Calculated properties

Mn3PtN (P-4m2), -1.2% biaxial strain in the (001) plane; DFT-LDA; magnetic moment 0.00 Bohr magnetons per atom
tetragonal GdOBr (P4/nmm); HSE06 hybrid DFT; magnetic moment 2.33 Bohr magnetons per atom
CrTiWN3 (P-3m1); LAK; magnetic moment 0.38 Bohr magnetons per atom
tetragonal FeNiZnPb (P4mm), on the lattice of FeNiHgPb; DFT-LDA; magnetic moment 0.73 Bohr magnetons per atom
hexagonal FeBC (P-6m2); DFT (PBEsol); magnetic moment 0.90 Bohr magnetons per atom
CuVAsO6 (Cc); r²SCAN+rVV10; magnetic moment 0.11 Bohr magnetons per atom
cubic Ba2MgIrO6 (Fm-3m), at 10 GPa; DFT (PBE) (remark: not the ground state; doubtful: the run may have ended in a false, metastable or unconverged electronic or spin state); magnetic moment 0.00 Bohr magnetons per atom
orthorhombic YVO3 (Imma), -1% uniaxial strain along [010]; DFT (PBE); magnetic moment 0.40 Bohr magnetons per atom
cubic FeAl (Pm-3m); DFT (PBEsol); magnetic moment 0.36 Bohr magnetons per atom
HgMnTe2 (P-3m1); DFT (PBE); magnetic moment 0.64 Bohr magnetons per atom
NaY2FeO6 (R-3), +3% uniaxial strain along [0001], other dimensions held; HSE06 hybrid DFT; magnetic moment 0.30 Bohr magnetons per atom
rhombohedral VO (R-3m), +1% uniaxial strain along [0001]; PBEsol+U; magnetic moment 0.00 Bohr magnetons per atom